Calculated properties

NiIrGa (Cm); DFT-r2SCAN; formation energy per atom -0.30 eV per atom